First-principles data

Task: estimate the B2GP-PLYP-D3(BJ)//ωB97X-D3(BJ) result for the gas-phase dissociative ionization e⁻ + Si(OH)(OEt)2 → Si(OH)(OEt)⁺ + OEt + 2 e⁻ (remark: not checked against measurements; a structure keeps a stray imaginary mode).
Answer: thermochemical threshold E<sub>th</sub>(0 K) 11.40 eV

Task: estimate the ωB97M-V//r2SCAN+rVV10 result for hexafluorobutadiene adsorbed on a free monolayer of MoS2, with one top S in 16 missing (molecularly adsorbed at 0.72 per nm²) (remark: not checked against measurements).
Answer: adsorption energy, negative when adsorption is favourable -0.53 eV

Q: What does r2SCAN+rVV10//rev-vdW-DF2 give for HI_ads → H_ads + I_ads on NbSi<sub>2</sub>(10-12), Si-terminated (remark: the same calculation in rev-vdW-DF2 missed its lab check; the surface itself rearranges; the top lies below the separated reactants or products)?
A: The E<sub>TS</sub> − E<sub>IS</sub>, with the adsorbed reactant as initial state is -0.03 eV and the apparent activation energy relative to the gas-phase reactant is -0.42 eV.

Q: What does HSE06 ΔSCF on r2SCAN geometries give for the nearest metal to an H on metal at an O vacancy holding two H (charge +2) in InGaZnO<sub>4</sub> with an amorphous structure (remark: not checked against measurements; a learned potential made the glass; without the cell's charged background, about 0.2 eV higher per unit of positive charge; some sites include a lasting rearrangement of the glass)?
A: The Ga 2p ⟨ΔE<sub>b</sub>⟩ over 6 Ga sites (zero at the mean Ga binding energy of the film without defects) is 0.36 eV, the minimum Ga 2p core-level binding-energy shift over 6 Ga sites (relative to the Ga mean in the defect-free film) is 0.10 eV, the Ga 2p core-level binding energy shift relative to the Ga average in the defect-free film (maximum over 6 sites where the atom is Ga) is 0.76 eV, the Zn 2p ⟨ΔE<sub>b</sub>⟩ over 5 Zn sites (zero at the mean Zn binding energy of the film without defects) is 0.60 eV, the minimum Zn 2p core-level binding-energy shift over 5 Zn sites (relative to the Zn mean in the defect-free film) is 0.16 eV and the Zn 2p core-level binding energy shift relative to the Zn average in the defect-free film (maximum over 5 sites where the atom is Zn) is 1.38 eV.

Task: estimate the LAK on r2SCAN geometries result for a Zn atom (bonded to 4 O at 1.94 to 2.03 Å) in amorphous Ga-Zn oxide (Ga:Zn = 1:5) (defect-free, quenched sample 1) (remark: such values missed their lab check; a learned potential made the glass).
Answer: C_Q(⁶⁷Zn) -21.4 MHz

Q: What does RPBE//r2SCAN+rVV10 give for the reaction Cl* + H* → HCl(g) (recombinative desorption) at the two atoms of one dimer (Si-Cl and Si-H) on 2×1-reconstructed Si(001), otherwise H-terminated (A = 2.36 nm² per surface cell) (remark: not checked against measurements)?
A: The energy change of reaction, final state = separated products is 2.50 eV.

Task: estimate the HSE06 on r2SCAN+rVV10 geometries result for layered hexagonal (held flat) AlN with Y on 4.17% of the cation sites (stress-free, one quasi-random Al46Y2N48 cell) (remark: not checked against measurements).
Answer: valence band top measured from that of the wurtzite phase, using anion alignment 1.22 eV and lowest unoccupied level relative to that of the wurtzite phase, aligned at the anions 0.25 eV

Task: estimate the HSE06 ΔSCF on r2SCAN+rVV10 geometries result for an F atom (bonded to Al of the surface) of reacted MoF6 (split into F5MoO (with O from the slab, with no bond to the surface) and F (on Al)) on a-Al<sub>2</sub>O<sub>3</sub> functionalized with OH at 7.2 groups/nm² (adsorbate coverage of 0.90 per nm²) (remark: not checked against measurements; one small patch, and a learned potential made the glass; the surface is metastable, as it has a lower form; includes a rearrangement of the slab; other products may be lower).
Answer: F 1s core-level shift (CLS) from the line of F bound to Mo in gas-phase MoF<sub>6</sub> -3.58 eV

Task: estimate the RPBE//r2SCAN+rVV10 result for the reaction C2H2(g) → C2H2* (addition to dangling bonds; one C atom bonds to each site) at an atom of a step's edge and the lower terrace's nearest (bare Si and bare C) on 4H-SiC(000-1) with single-bilayer steps and hydrogen passivation everywhere but the reaction site (A = 2.62 nm² per surface cell) (remark: not checked against measurements).
Answer: E(product) − E(separated reactants) -3.92 eV

Q: What does rev-vdW-DF2//r2SCAN+rVV10 give for an inhibitor layer of methoxytrimethylsilane (bound by SiMe3(OMe) → SiC4H11O* + ½ H2) on bare Cu(111) surface (A = 1.48 nm² per cell) (remark: r2SCAN+rVV10 missed its lab check on layers' densities and losses; the full layer is bonded otherwise than a lone molecule; the full layer is unfavourable at 200 °C and 100 Pa; this layer may not form)?
A: The reaction energy per newly adsorbed molecule as the surface density rises from 2 to 2.7 molecules/nm² is 0.25 eV and the reaction energy per newly adsorbed molecule as the surface density rises from 2.7 to 3.4 molecules/nm² is 1.39 eV.

Q: What does r2SCAN give for Ca–Si vacancy pair in CaSi<sub>2</sub> [R-3m] (remark: not checked against measurements; uses lower magnetic states in which it wasn't relaxed)?
A: The association energy (Si vacancy and Ca vacancy, positive means attraction) is -0.20 eV.

Q: What does PBE0-D3(BJ)//ωB97X-D3(BJ) give for the fragmentation of an isolated TiCl<sub>3</sub>(NC<sub>4</sub>H<sub>8</sub>) molecule into TiCl<sub>3</sub>⁻ and NC<sub>4</sub>H<sub>8</sub> upon electron attachment (ligand: pyrrolidino) (remark: not checked against measurements)?
A: The thermochemical threshold E<sub>th</sub>(0 K) is 0.95 eV.

Task: estimate the r2SCAN+rVV10 result for HfO<sub>2</sub>, polar orthorhombic phase (Pca21) ((111) film, biaxial in-plane strain of 0%).
Answer: mean q<sub>B</sub>(Hf) 2.73 e and mean q<sub>B</sub>(O) -1.37 e

Q: What does CCSD(T)//ωB97X-D3(BJ) give for the gas-phase ion-pair formation e⁻ + AlCl(SMe) → AlCl⁺ + SMe⁻ + e⁻ (remark: not checked against measurements)?
A: The thermochemical threshold E<sub>th</sub>(0 K) is 9.20 eV.

Q: What does PBE0-D3(BJ)//ωB97X-D3(BJ) give for the gas-phase reaction Hf(CH3O)(MeCp)2(CH3) + SiH3NHSiH3 → Hf(N(SiH3)2)(CH3O)(MeCp)2 + CH4 (second reactant: a molecular model of an imide bridge; surface modeled: silicon nitride) (remark: not checked against measurements)?
A: The ΔH<sub>rxn</sub> at 298 K is -126.5 kJ mol⁻¹.

Task: estimate the LAK on r2SCAN geometries result for cubic SiC (3C, F-43m) doped with 7.6×10²⁰ cm⁻³ Te (1.56% of the Si sites) (periodic neutral impurities, r2SCAN lattice of the undoped host, spin-orbit coupling neglected) (remark: not checked against measurements).
Answer: ratio of doped to pristine band group velocity at the Fermi level, with supercell folding corrected for 0.98, spectral weight retained by the unfolded band at E<sub>F</sub> 88 %, Te character of the band at the Fermi surface 14 % and host band weight on the substitution site before doping (at the Fermi surface) 1.2 %